Compound & Space group & Case & Functional & Result \\
\hline
defect chalcopyrite CdAl$_2$Te$_4$ & - & +1% uniaxial strain parallel to [100] & GLLB-SC & calculated band gap 2.68 eV \\
SnCdGe$_2$N$_4$ & Cm & - & MACE-MPA-0+D3(BJ) (machine-learned potential) & formation energy per atom 0.02 eV per atom \\